compound	symmetry	case	theory	remark	result	experiment
Fe2Ni3Pt	P4/mmm	-	DFT-HSE06	doubtful: it relaxed to a cell whose proportions differ from the given one's by over 8%	cell volume per atom 12 Å³ per atom	-
Nb5V	Cmmm	-	DFT-r2SCAN	-	theoretical energy gap 0.0 eV	-
GeS₂ (germanium disulfide)	#14	-	rVV10	-	theoretical energy gap 1.8 eV	GeS2 (phase not stated): band gap = 3.4 eV
CdSe (cadmium selenide)	#225	(110)-plane biaxial strain: +1.2%	DFT-PBEsol	-	lowest q = 0 optical phonon frequency ν_opt (minus sign if imaginary) 79.73 cm-1	-